Computed values

When Cd on the Ga site (CdGa) in Ga2Ti2O7 in P21/c (1 in 8) is calculated with DFT-HSE06, the substitution energy is 3.98 eV.

We ran DFT-HSE06 on a neutral Mo-on-Cr antisite in Mo3Cr in Pm-3n (32-atom cell) and found that its density of states within about 0.4 eV of the Fermi level is 0.450 states/eV per atom.

When Mn on the Cd site (MnCd) in chalcopyrite CdSnP2 in I-42d (1 in 8) is calculated with DFT-r2SCAN, the net spin moment of the cell is 5 μB and the largest spin moment on one atom is 4.246 μB.

When CoPd2Al3 in P4/mmm is calculated with TM, the calculated band gap is 0.00 eV.

We ran DFT-PBEsol on CaScAu4 in P4/mmm and found that its lowest optical phonon at the zone centre (negative if imaginary) is 59.72 cm⁻¹.

When neutral P on the Pd site (PPd) (10-fold site) in Y2Pd6P3 in P31m (33-atom cell) is calculated with WC, the density of states within about 0.4 eV of the Fermi level is 0.419 states/eV per atom.

When HfZrNbN2 in R3m is calculated with PBEsol+DMFT, the largest lasting moment of a d shell in the paramagnet is 0.090 μB and the largest instantaneous moment of a d shell is 1.682 μB.

We ran DFT-r2SCAN on Tl on the In site (TlIn) (site 2 of 2) in PdIn in P6/mmm (1 in 18) and found that its substitution energy is 0.71 eV.